DFT results

## Ru2PtNiGe4 in Pm, uniaxial strain ε = -2% along [100]
GGA-PBEsol results
average DOS within approximately ±0.4 eV of the Fermi level: 0.450 states/eV per atom
energy relative to the unstrained structure: 2.910 meV atom⁻¹
uniaxial stress (tension positive): -3.376 GPa

## Fe3CoNi8 in Pmmm, -2.25% equibiaxial strain in (100)
GGA-PBEsol results
largest Fe–ligand distance in the first coordination shell: 2.473 Å
lattice strain perpendicular to the (100) planes: 2.527 %

## Hf3Au4 in R-3, constrained to the Th3Au4 lattice
r²SCAN results
remark: doubtful: a control may not isolate what it is meant to, or may not be quite as described
average DOS within approximately ±0.4 eV of the Fermi level: 0.754 states/eV per atom

## YSc2N3 in P-3m1
MACE-MPA-0 (machine-learned potential) results
K_0: 187 GPa

## W5Mo in Cmmm
PW91 results
volume per atom: 16.2 Å³/atom

## ordered WSe1.5S0.5, two-dimensional structure, +3% uniaxial strain along the shortest lattice vector, other dimensions fixed
GFN1-xTB (tight binding) results
calculated electronic band gap: 1.84 eV

## AgZn2GaS4 in Pmn21
GGA-PBE results
remark: doubtful: it includes the strain energy of another functional's geometry
ΔH_f: -0.65 eV atom⁻¹

## aluminium niobate in Pbcn, (001) in-plane biaxial strain of +2.4%, no out-of-plane cell relaxation
r²SCAN results
remark: without LO-TO splitting
highest-frequency Γ mode without LO–TO splitting: 807 1/cm

## Fe3NiN in Pm-3m
GGA-PBEsol results
mass density: 7.776 g cm⁻³
mean nearest-neighbor separation: 2.012 Å
lattice parameter a: 3.716 Å
mean bond length between the Ni site and its 12 nearest neighbours: 2.627 Å
experiment: a = 3.79 Å (cubic, 293 K)

## Li2BiNbO6 in R3
PET-OMAD-S (machine-learned potential) results
softest optical mode frequency at q = 0 (negative if unstable): 143.3 1/cm

## Ge3Si3N8 in C2, -1% uniaxial strain along [001]
GGA-PBEsol results
lattice parameter a: 9.337 Å
unit-cell parameter b: 6.660 Å
lattice parameter c: 6.512 Å
mass density: 4.728 g cm⁻³
mean nearest-neighbor separation: 1.761 Å
distance from germanium to the closest atom in its first coordination shell: 1.831 Å

## NiAs-type AlP in P63/mmc, +0.5% biaxial strain in the (0001) plane
GGA-PBEsol results
average DOS within approximately ±0.2 eV of the Fermi level: 0.159 states/eV per atom
Fermi-surface average of v_F: 6.063 10⁵ m/s
energy relative to the unstrained structure: 0.638 meV atom⁻¹
mean biaxial stress (tension positive): 1.086 GPa